When Cu2 Fe1 Mn1 S4 in P-421m is calculated with DFT-r2SCAN, the density is 4.09 g/cm³, the energy above competing phases is 18 meV/atom, the cohesive energy is 4.04 eV/atom and the states at Fermi level is 0.29 per eV per atom. When Cs1 Fe2 Na1 O4 in C2221 is calculated with DFT-r2SCAN, the volume is 16.6 Å³ per atom. We ran r²SCAN+rVV10 on NbTe2 in R-3m and found that its magnetic moment is 0.28 μB per atom. When Ba4 Mo3 O13 in I-43m is calculated with DFT-PBE, the volume is 17.7 Å³ per atom. When Au1 F2 Na1 in P6222 is calculated with DFT-HSE06, the formation energy is -1.68 eV per atom. We ran the RPA on formation and cohesion (on PBEsol's orbitals) on MgCoGe in Pnma and found that its cohesive energy by the RPA is 3.39 eV per atom. When B2 Na1 O6 Ta1 in R-3 is calculated with DFT-HSE06, the magnetic moment is 0.00 μB per atom. When Cr7 Mg1 Rh2 in P4/mmm is calculated with DFT-r2SCAN, the bulk modulus is 126 GPa. When Co1 Cs2 Mn2 Se4 in C222 is calculated with DFT-PBE, the volume is 28.7 Å³ per atom. We ran DFT-PBE on BaMnF6 in R-3m and found that its magnetic moment is 0.00 μB per atom. We ran r²SCAN+U+rVV10 on Cl2 I1 Ti1 in C2/m (remark: the magnetic order is undecided) and found that its largest atomic moment is 0.84 μB and its magnetisation is 0.10 T. When Al1 Li3 S3 in Cmc21 is calculated with r²SCAN+rVV10, the density is 1.91 g/cm³ and the cohesive energy is 3.99 eV/atom.